Simulation summary

Within r²SCAN, a (001) slab of monoclinic rubidium vanadium oxide (RbV3O8) in P2_1/m, No. 11 (top layer Rb, then 2 O, from the bulk band edges) is found to have an electron affinity of 3.76 eV.